1. AlH2F(ads) → AlHF(ads) + H(ads) on Al-terminated Al3Ta(110): harmonic transition-state theory on r²SCAN+rVV10//rev-vdW-DF2 (remark: the same calculation in rev-vdW-DF2 missed its lab check on barriers) log10 of the forward rate constant in s⁻¹ (200 °C) 6.0, log10 of the forward rate constant in s⁻¹ (300 °C) 7.4, log10 of the forward rate constant in s⁻¹ (400 °C) 8.4, log10 of the reaction probability per collision from the gas (300 °C) 0.0
2. the reaction CH3C* → CH3* + C* on Al/Sc-terminated Al3Sc(111): harmonic transition-state theory on r²SCAN+rVV10//rev-vdW-DF2 (remark: the same calculation in rev-vdW-DF2 missed its lab check on barriers) log10 of the forward rate constant in s⁻¹ (200 °C) -4.0, log10 of the forward rate constant in s⁻¹ (300 °C) -0.9, log10 of the forward rate constant in s⁻¹ (400 °C) 1.3
3. amorphous In-Ga-Zn oxide (In:Ga:Zn = 3:1:2), Ga atom (bonded to 4 O at 1.82 to 1.88 Å) (the higher in coupling of 2 such), defect-free, quenched sample 2: LAK on r²SCAN geometries (remark: such values missed their lab check; a learned potential made the glass) quadrupole coupling C_Q of ⁷¹Ga 12.8 MHz
4. N2H4 adsorbed on the Ru(0001) surface with 1.3 preadsorbed EtCp ligands per nm², 1.59 nm² cell: RPBE//rev-vdW-DF2 (remark: the same calculation in rev-vdW-DF2 missed its lab check on clean surfaces; the clean surface's cell may differ in width) change in adsorption energy from the clean surface (positive if weaker) 0.27 eV
5. hexagonal La2O3 (space group P-3m1), Sn migration by the interstitial mechanism, path: the lowest for long-range travel within one plane, charge +4: DFT (PBEsol) (remark: not checked against measurements) migration barrier 1.57 eV
6. c-In2O3, zirconium substitutional on indium, in its lowest form at each charge: hybrid DFT (HSE06) (remark: not checked against measurements) change in formation energy at a hydrostatic volume change of -1.5% (charge +1, Fermi level at the valence band top) -9 meV, change in formation energy at a hydrostatic volume change of +1.5% (charge +1, Fermi level at the valence band top) 11 meV, change in formation energy at -2% biaxial strain in the (001) plane in the most favourable orientation (charge +1, Fermi level at the valence band top) 13 meV, change in formation energy at +2% biaxial strain in the (001) plane in the most favourable orientation (charge +1, Fermi level at the valence band top) 30 meV, change in formation energy at -1% strain under uniaxial stress along [110] in the most favourable orientation (charge +1, Fermi level at the valence band top) -4 meV, change in formation energy at +1% strain under uniaxial stress along [110] in the most favourable orientation (charge +1, Fermi level at the valence band top) 0 meV
7. gas-phase reaction NbOCl3 → NbCl3 + O: a collision-limit estimate on r²SCAN-D4//PBE0-D3(BJ) with Lindemann falloff (remark: not checked against measurements) log10 of an upper bound on the rate constant in s⁻¹ (300 °C, in 100 Pa of N2) -50.0
8. surface reaction HCN(ads) → CH(ads) + N(ads) on TiN(100) with mixed N/Ti termination: rev-vdW-DF2 (remark: not checked against measurements) reaction energy (each species adsorbed separately) 1.70 eV
9. pristine α-Al2O3(0001), ordered monolayer of the phosphonic acid C18H39O3P (R-PO(OH)2 → RPO3H* + H*, R = octadecyl, H* on a surface anion), 5.11 molecules per nm², 1 per cell: rev-vdW-DF2 (remark: not checked against measurements; protons moved, so the layer isn't quite the equation's product; includes a rearrangement of the surface) reaction energy per molecule (from the uncoated surface and the gas, negative if favourable) -4.73 eV, reaction energy per area (from the uncoated surface and the gas, negative if favourable) -24.2 eV/nm²
10. aqueous half-reaction [Cu(C3H10N2)(H2O)3]²⁺ + e⁻ ⇌ [Cu(C3H10N2)(H2O)]⁺ + 2 H2O, ligand, in any protonation state: 1,3-diaminopropane: r²SCAN-D4/SMD//B3LYP-D4 with 12 explicit outer waters (remark: the method's mean absolute error on like measurements is 0.30 V) standard reduction potential vs SHE -0.37 V
11. α-cristobalite SiO2 (101) with a trimethylsiloxy grafting density of 2.4 nm⁻² and a surface OH density of 2.4 nm⁻², C atom (in C6H10; bonded to 3 H and C; one of 2 alike) of reacted 3-hexyne (turned into C7H13 (with CH3 from the slab, on Si)), coverage 0.61 per nm²: PBEsol ΔSCF on r²SCAN+rVV10 geometries (remark: its lab check passed, but had no case like this; one of several forms of this termination; other products may be lower) core-level C 1s binding energy (from the vacuum level of the adsorbate-free surface, calibrated to one measured line) 289.11 eV
12. an intermediate of the gas-phase ligand exchange ScCl3 + Al(CH3)3 → Sc(CH3)Cl2 + Al(CH3)2Cl, singlet, with both the old and the new bonds: ωB97X-D3(BJ) Sc-Cl distance (bond that the reaction breaks) 2.40 Å, Sc-Cl Mayer bond order (bond that the reaction breaks) 0.70, Al-C distance (bond that the reaction breaks) 2.10 Å, Al-C Mayer bond order (bond that the reaction breaks) 0.61, Sc-C distance (bond that the reaction forms) 2.25 Å, Sc-C Mayer bond order (bond that the reaction forms) 0.60
13. InAu5K3 (space group Imma, no. 74), r2SCAN structure, axes a < c < b: hybrid DFT (HSE06) mean Fermi velocity 5.86 ×10⁵ m/s
14. bare W(110), reaction HfCl4 → HfCl3* + Cl* at a full inhibitor layer of (dimethylamino)trimethylsilane (bound by SiMe3(NMe2) → SiC5H14N* + ½ H2; 2.0 per nm²), 1.48 nm² cell: rev-vdW-DF2//r²SCAN+rVV10 (remark: not checked against measurements; the inhibitors move aside, over an unknown barrier) reaction energy (from the separated reactants to the adsorbed products) -1.31 eV
15. MnP-type RhSi(010) capped with a thin melt-quenched SiO2 layer, layer of 38 atoms per nm², mean of 2 samples, 142 Å² surface cell: LAK + Boltzmann transport (remark: the same calculation in r2SCAN missed its lab check on pure metals; a learned potential made the layer) diffuseness 1 - p of electron scattering (share of drift momentum lost, 0 if specular) 0.905, added resistivity times thickness per surface of a thick film (averaged over current directions) 183.60 μΩ cm nm, added resistivity times thickness per surface of a thick film (current along [100]) 318.53 μΩ cm nm, added resistivity times thickness per surface of a thick film (current along [001]) 49.12 μΩ cm nm
16. the reaction Al(CH3CH(CH2)CH3)(Me-amd)* → Al(Me-amd)* + CH3CH(CH2)CH3* on Al-terminated θ-CuAl2(001), Me-amd: N,N'-dimethylacetamidinate: harmonic transition-state theory on optB88-vdW//rev-vdW-DF2 (remark: the same calculation in rev-vdW-DF2 missed its lab check on barriers) log10 of the forward rate constant in s⁻¹ (200 °C) 4.4, log10 of the forward rate constant in s⁻¹ (300 °C) 5.8, log10 of the forward rate constant in s⁻¹ (400 °C) 6.7, log10 of the backward rate constant in s⁻¹ (300 °C, per site at unit coverages) 7.7